Simulation summary

Calculations on a surface Ru atom (bonded to 9 Ru, and to N of the adsorbate; 0.1 Å above the adsorbate-free surface's top heavy atom; one of 4 alike) beside reacted Sn(NMe2)4 (split into C6H18N3Sn (on Ru) and C2H6N (on Ru)) on clean Ru(0001) (coverage 0.99 × 10¹⁴ cm⁻²) with r2SCAN ΔSCF on r2SCAN+rVV10 geometries (remark: its lab check passed, but had no case like this; other products may be lower) yield a BE(Ru 3d5/2) relative to the Fermi edge with single-line experimental calibration of 279.79 eV, a binding energy offset of the ruthenium 3d5/2 photoemission peak from the substrate's own peak of -0.20 eV, a Ru 3d5/2 core-level shift excluding final-state screening, relative to the same line of the substrate of -0.17 eV and a Ru 3d5/2 final-state shift vs. the substrate line of -0.03 eV.

Calculations on a surface Ru atom (bonded to H, 6 Al and 4 Ru, and to Si of the adsorbate; 0.1 Å above the adsorbate-free surface's top heavy atom) beside reacted SiHCl3 (split into Cl2Si (on Ru), H (on Ru) and Cl (on Al and Ru)) on bare RuAl(110) (coverage 1.00 per nm²) with r2SCAN ΔSCF on r2SCAN+rVV10 geometries (remark: its lab check passed, but had no case like this; its calibration, in a metal, may not carry over; other products may be lower) yield a BE(Ru 3d5/2) relative to the Fermi edge with single-line experimental calibration of 278.96 eV.